Simulation summary

Crystal; Space group; System; Functional; Calculated band-gap energy [eV]
CaCO; -; (100) film, about 9 Å thick, with B for the outermost C; GGA-PBEsol; 0.00
GaAl2P2As(11-20) surface; P3m1; 7.8 Å slab; HSE06@PBE; 1.88